Q: What does r²SCAN give for the (103) facet of Ni$_{2}$Si$_{2}$Y (space group I4/mmm) (non-spin-polarized)?
A: The work function φ is 4.1 eV.

Q: What does r2SCAN+rVV10 give for the (110) surface of Sc3BeBi (space group Pm-3m)?
A: The work function φ is 3.0 eV.

Q: What does GGA-PBE give for the (100) facet of B1 SbTh?
A: The work function φ is 3.5 eV.

Q: What does r²SCAN give for the (001) surface of HfTiGe2S2 (space group P4/nmm)?
A: The work function φ is 4.6 eV.

Q: What does r2SCAN+rVV10 give for the (101) facet of AsCeRh (space group Pnma)?
A: The work function φ is 3.9 eV.

Q: What does GGA-PBE give for the (10$\bar{1}$0) facet of BiPd (space group P6$_{3}$/mmc)?
A: The work function φ is 4.1 eV.

Task: estimate the r²SCAN result for the (31$\bar{1}$) facet of Ba$_{2}$Pd$_{2}$Sn (space group C2/c).
Answer: work function φ 2.8 eV

Task: estimate the r²SCAN result for the (100) facet of rock-salt HNi (non-spin-polarized).
Answer: work function φ 4.8 eV

Q: What does r²SCAN give for the (0001) facet of CHf$_{2}$Se (space group P6$_{3}$/mmc)?
A: The work function φ is 5.1 eV.

Q: What does r²SCAN give for the (101) surface of L10 CuAu (space group P4/mmm)?
A: The work function φ is 5.0 eV.

Q: What does r2SCAN+rVV10 give for the (001) surface of Ba2LaRh3Si3 (space group Pmmn)?
A: The work function φ is 2.5 eV.

Task: estimate the r2SCAN+rVV10 result for the (0001) surface of KPtSb (space group P63/mmc).
Answer: work function φ 1.9 eV

Q: What does r²SCAN give for the (001) surface of CaAgAs (space group P4/nmm)?
A: The work function φ is 2.2 eV.

Q: What does r²SCAN give for the (110) facet of AsBaPd (space group P2$_{1}$3)?
A: The work function φ is 2.1 eV.

Q: What does r²SCAN give for the (0001) facet of CaCdSi (space group P6$_{3}$/mmc)?
A: The work function φ is 1.7 eV.

Q: What does r²SCAN give for the (012) surface of AcNiGe2 (space group Pmmn) (no spin)?
A: The work function φ is 4.2 eV.

Q: What does r2SCAN+rVV10 give for the (111) facet of P$_{2}$Zr (space group Pnma)?
A: The work function φ is 4.3 eV.

Q: What does GGA-PBE give for the (110) surface of NaTa3N5 (space group Cmcm)?
A: The work function φ is 2.3 eV.

Q: What does r²SCAN give for the (100) facet of CdLa$_{2}$Pd$_{2}$ (space group P4/mbm)?
A: The work function φ is 3.4 eV.

Q: What does r²SCAN give for the (110) facet of CsCl-type GaNi (non-spin-polarized)?
A: The work function φ is 4.8 eV.

Task: estimate the r2SCAN+rVV10 result for the (110) facet of Ba$_{3}$BiO (space group Pm$\bar{3}$m).
Answer: work function φ 2.6 eV

Task: estimate the r2SCAN+rVV10 result for the (001) facet of HgPt$_{2}$Sc$_{2}$ (space group Pmma).
Answer: work function φ 4.2 eV

Q: What does r²SCAN give for the (0001) facet of Cu$_{3}$LaLu$_{2}$Si$_{3}$ (space group P$\bar{6}$m2)?
A: The work function φ is 1.9 eV.

Task: estimate the r²SCAN result for the (0001) facet of CuSe (space group P$\bar{3}$m1).
Answer: work function φ 5.5 eV

Q: What does r2SCAN+rVV10 give for the (110) surface of Mg2PdAg (space group P4/mmm)?
A: The work function φ is 4.1 eV.

Q: What does GGA-PBE give for the (110) facet of Cs$_{7}$Li$_{2}$O$_{8}$Si$_{2}$ (space group P$\bar{1}$)?
A: The work function φ is 1.4 eV.

Task: estimate the r2SCAN+rVV10 result for the (110) facet of HfPaTc$_{2}$ (space group Fm$\bar{3}$m).
Answer: work function φ 4.0 eV

Task: estimate the r²SCAN result for the (0001) surface of Ti2HgN (space group P63/mmc) (another cut).
Answer: work function φ 4.1 eV

Task: estimate the r²SCAN result for the (0001) facet of Cu$_{2}$Li$_{2}$Lu$_{2}$P$_{3}$ (space group R$\bar{3}$m).
Answer: work function φ 1.6 eV

Q: What does GGA-PBE give for the (101) facet of BaIr$_{2}$Sn$_{2}$ (space group P4/nmm)?
A: The work function φ is 3.0 eV.

Q: What does r²SCAN give for the (0001) facet of Cs$_{2}$Hg$_{5}$Pd$_{3}$ (space group R$\bar{3}$m)?
A: The work function φ is 1.4 eV.

Q: What does r2SCAN+rVV10 give for the (110) surface of Pt3Ga7 (space group Im-3m) (another cut)?
A: The work function φ is 4.4 eV.